DFT results

CoVGe [P63mc] / DFT (PBEsol) / D(E) averaged from about 0.2 eV below to about 0.2 eV above E_F: 0.375 states/eV per atom / arithmetic mean of the Voigt and Reuss shear moduli: 81.12 GPa / E_VRH: 211.7 GPa / energy difference ΔE with respect to the P4/nmm phase: -265.8 meV per atom / ν (Hill average): 0.305 / longitudinal sound velocity v_l (polycrystalline): 6.012 km s⁻¹
Ir3CeB [Pm-3m], -0.8% biaxial strain in the (001) plane / r2SCAN meta-GGA / D(E) averaged from about 0.2 eV below to about 0.2 eV above E_F: 1.102 states/eV per atom / spin polarization near E_F: 74.32 % / maximum local spin moment: 0.397 μB